Computed values

nickel monosilicide, film with its surfaces parallel to the (001) planes, around 8 angstroms thick, outermost silicon swapped out for germanium by DFT (LDA) (remark: doubtful) => near-Fermi-level density of states (DOS, window half-width ≈ 0.2 eV) 0.401 states/eV per atom